[rVV10] V2NbMoTe8 (Pmm2), neutral V vacancy (site 2 of 2), 24-atom cell: DOS within ~0.4 eV of EF = 0.680 states/eV per atom, maximum local spin moment = 0.000 μB